DFT results

gallium arsenide (GaAs), interstitial hydrogen atom, q = -1; PBEsol (remark: from a small supercell, whose images affect the defect strongly); distance from H to each of its 4th through 6th closest As neighbors 2.91 Å; k_stretch(H–As) for the 4th–6th nearest As 1.1 eV/Å²